trigonal RuGa2Al6 (#157) was studied in AM05, where its density of states within about 0.4 eV of the Fermi level equals 0.292 states/eV per atom. a (010)-oriented monoclinic CaYO2Cl surface (#12) (film thickness 5.9 Å) was studied in HSE06, where its ionization potential equals 6.00 eV.